Calculated properties

* ordered Ga₀.₅Al₀.₅P(100) surface [C2/m, No. 12], 6.4 Å thick layer: HSE (remark: doubtful: the cell may not be fully relaxed) distance between the film's outermost nuclei 8.659 Å
* KBH4 [P42/nmc], (100) surface, 4.6 Å film: HSE distance between the film's outermost nuclei 4.010 Å, shortest distance between two atoms 1.221 Å
* AlAgYLa(110) surface [F-43m, No. 216], 7.8 Å thick layer: r²SCAN (remark: doubtful: the cell's symmetry or starting geometry may have kept it from a lower structure) distance between the film's outermost nuclei 5.496 Å
* Na₅H₄F(100) surface [C2/m, No. 12], 9.7 Å thick layer: HSE distance between the film's outermost nuclei 8.423 Å, shortest distance between two atoms 2.098 Å
* Cs5HF4 [I4/m], (110) surface, 6.7 Å film: HSE distance between the film's outermost nuclei 5.365 Å, shortest distance between two atoms 2.785 Å
* dicalcium nitride hydride(11-20) surface [R-3m, No. 166], 10.6 Å thick layer: HSE distance between the film's outermost nuclei 8.668 Å, shortest distance between two atoms 2.255 Å
* PdRb₂H₂(001) surface [I4/mmm, No. 139], 6.3 Å thick layer: HSE distance between the film's outermost nuclei 3.537 Å, shortest distance between two atoms 1.699 Å
* Cs4TeHI [I4mm], (100) surface, 5.6 Å film: GGA-PBEsol distance between the film's outermost nuclei 5.355 Å, shortest distance between two atoms 2.973 Å
* BeSrAsH(11-20) surface [P3m1, No. 156], 4.0 Å thick layer: HSE distance between the film's outermost nuclei 3.970 Å, shortest distance between two atoms 1.428 Å
* SrBeSbH [P3m1], (11-20) surface, 4.2 Å film: HSE distance between the film's outermost nuclei 4.031 Å, shortest distance between two atoms 1.417 Å
* PbCs₂SbH(010) surface [P2₁/m, No. 11], 9.3 Å thick layer: r²SCAN distance between the film's outermost nuclei 7.982 Å, shortest distance between two atoms 1.928 Å
* Sn₂Pb₂S₃Te(100) surface [P-1, No. 2], 6.9 Å thick layer: r²SCAN (remark: doubtful: the cell's symmetry or starting geometry may have kept it from a lower structure) distance between the film's outermost nuclei 6.082 Å, shortest distance between two atoms 2.565 Å
* AlCaSiH(11-20) surface [P3m1, No. 156], 8.2 Å thick layer: HSE distance between the film's outermost nuclei 8.391 Å, shortest distance between two atoms 1.656 Å
* KHSe₃(100) surface [P-1, No. 2], 6.3 Å thick layer: GGA-PBEsol distance between the film's outermost nuclei 4.526 Å, shortest distance between two atoms 1.525 Å
* YbPb3 [Pm-3m], (111) surface, 5.6 Å film: r²SCAN distance between the film's outermost nuclei 2.829 Å
* SrHN(110) surface [I4mm, No. 107], 10.6 Å thick layer: HSE distance between the film's outermost nuclei 9.861 Å, shortest distance between two atoms 1.029 Å
* Cs2CdAsH [P21/m], (010) surface, 4.5 Å film: HSE distance between the film's outermost nuclei 6.323 Å, shortest distance between two atoms 1.738 Å
* GdP₅(001) surface [P2₁/m, No. 11], 15.5 Å thick layer: GGA-PBEsol (remark: doubtful: the cells may differ in a second way, such as a distortion that only some of them made, so their differences needn't come from the stated change) distance between the film's outermost nuclei 15.88 Å, shortest distance between two atoms 2.071 Å
* beta-lithium alanate(001) surface, 10.4 Å thick layer: HSE distance between the film's outermost nuclei 9.528 Å, shortest distance between two atoms 1.627 Å
* HfNH(110) surface [F-43m, No. 216], 10.4 Å thick layer: HSE distance between the film's outermost nuclei 9.304 Å, shortest distance between two atoms 1.902 Å
* hexagonal LaH₃O₃(0001) surface [P6₃/m, No. 176], 7.6 Å thick layer: HSE distance between the film's outermost nuclei 7.152 Å, shortest distance between two atoms 0.957 Å
* ZrNH(110) surface [F-43m, No. 216], 7.0 Å thick layer: HSE distance between the film's outermost nuclei 5.767 Å, shortest distance between two atoms 1.927 Å
* Cs₃H₂F(100) surface [I4/mmm, No. 139], 6.5 Å thick layer: HSE distance between the film's outermost nuclei 4.336 Å, shortest distance between two atoms 2.951 Å
* ordered Cs₀.₈K₀.₂H(11-20) surface [R-3m, No. 166], 6.5 Å thick layer: HSE distance between the film's outermost nuclei 4.440 Å, shortest distance between two atoms 2.763 Å